Simulation summary

formula & case & method & remark & result \\
\hline
bond scission of adsorbed MoO(OH) that gives MoO$_{2}$* and H* on molybdenum (111) & - & harmonic transition-state theory on rev-vdW-DF2 & this method missed its lab check on barriers & log10(k$_{f}$/s⁻¹) at 200 °C 6.8; log10(k$_{f}$/s⁻¹) at 300 °C 7.9; log10(k$_{f}$/s⁻¹) at 400 °C 8.7; lg(k$_{rev}$/s⁻¹) at 300 °C, site-normalised, unit coverages 0.8 \\
bond scission of adsorbed SiHF that gives SiF* and H* on iridium (211) & - & harmonic transition-state theory on rev-vdW-DF2 & this method missed its lab check on barriers; the saddle is mainly another motion than the bond's breaking & log10(k$_{f}$/s⁻¹) at 200 °C 11.8; log10(k$_{f}$/s⁻¹) at 300 °C 11.9; log10(k$_{f}$/s⁻¹) at 400 °C 12.0; lg(k$_{rev}$/s⁻¹) at 300 °C, site-normalised, unit coverages -2.0 \\
bond scission of adsorbed CH$_{3}$NC(CH$_{3}$)NC that gives CH$_{2}$NC(CH$_{3}$)NC* and H* on ruthenium (10-15) & - & harmonic transition-state theory on rev-vdW-DF2 & this method missed its lab check on barriers & log10(k$_{f}$/s⁻¹) at 200 °C 9.6; log10(k$_{f}$/s⁻¹) at 300 °C 10.1; log10(k$_{f}$/s⁻¹) at 400 °C 10.4; lg(k$_{rev}$/s⁻¹) at 300 °C, site-normalised, unit coverages 5.7 \\
reaction Ti(CH3)Cp2* → Ti(CH3)(Cp)* + (Cp)* on Si-terminated C54-TiSi2(111) & - & harmonic transition-state theory on optB88-vdW//rev-vdW-DF2 & the same calculation in rev-vdW-DF2 missed its lab check on barriers; a much lower path may exist; DFT didn't follow the whole path & log10(k$_{f}$/s⁻¹) at 200 °C -1.8; log10(k$_{f}$/s⁻¹) at 300 °C 0.8; log10(k$_{f}$/s⁻¹) at 400 °C 2.6 \\
the reaction SiCl2F2* → SiCl2F* + F* on Ru/Si-terminated CsCl-type RuSi(110) & - & harmonic transition-state theory on RPBE//rev-vdW-DF2 & DFT didn't follow the whole path; the reactant is unbound in this method, so this means little & log10(k$_{f}$/s⁻¹) at 200 °C -0.7; log10(k$_{f}$/s⁻¹) at 300 °C 1.6; log10(k$_{f}$/s⁻¹) at 400 °C 3.1 \\
reaction dmap* + NH3* → Hdmap* + NH2* on Cu(111) & Hdmap: 1-dimethylamino-2-propanol, dmap: 1-dimethylamino-2-propoxide & harmonic transition-state theory on RPBE//rev-vdW-DF2 & - & log10 k$_{fwd}$ (s⁻¹ per site, unit coverages) at 200 °C 3.7; log10 k$_{fwd}$ (s⁻¹ per site, unit coverages) at 300 °C 5.1; log10 k$_{fwd}$ (s⁻¹ per site, unit coverages) at 400 °C 6.1; lg(k$_{rev}$/s⁻¹) at 300 °C, site-normalised, unit coverages 10.0 \\
Rh(CH$_{2}$CHCH$_{2}$)$_{3}$* + O* → Rh(CH$_{2}$CHCH$_{2}$)$_{2}$(CH$_{2}$CHCH)* + OH* on Rh(111) (10.2 O/nm² precoverage) & 1.57 nm² cell & harmonic transition-state theory on optB88-vdW//rev-vdW-DF2 & the same calculation in rev-vdW-DF2 missed its lab check on clean surfaces' barriers; may be too fast, as any rise to the separated fragments isn't counted & log10 k$_{fwd}$ (s⁻¹ per site, unit coverages) at 200 °C -3.0; log10 k$_{fwd}$ (s⁻¹ per site, unit coverages) at 300 °C -0.2; log10 k$_{fwd}$ (s⁻¹ per site, unit coverages) at 400 °C 1.8 \\
splitting of chemisorbed SiHI into adsorbed SiH and an iodine adatom on Si-terminated TaSi$_{2}$(10-12) & - & harmonic transition-state theory on optB88-vdW//rev-vdW-DF2 & the same calculation in rev-vdW-DF2 missed its lab check on barriers & log10(k$_{f}$/s⁻¹) at 200 °C 8.1; log10(k$_{f}$/s⁻¹) at 300 °C 8.9; log10(k$_{f}$/s⁻¹) at 400 °C 9.4 \\